When 3R-NbS2 in R3m, no. 160 (+1% (0001) biaxial strain, out-of-plane dimension fixed) is calculated with r2SCAN, the density of states N(E) averaged over approximately EF ± 0.2 eV is 0.966 states/eV per atom and the mean Fermi speed is 2.074 10⁵ m/s.
When Cs3NaMoWO8 in P3m1 is calculated with LC-ωPBE, the bulk modulus B is 23 GPa.
When BiLiRbCs in P2_1/m, no. 11 is calculated with r²SCAN+D3(BJ)-ATM, the heat of formation is -0.6 eV atom⁻¹.
We ran LDA on GaZnHf2 in Amm2, no. 38 (remark: doubtful: it includes the strain energy of another functional's geometry) and found that its heat of formation is -0.4 eV atom⁻¹.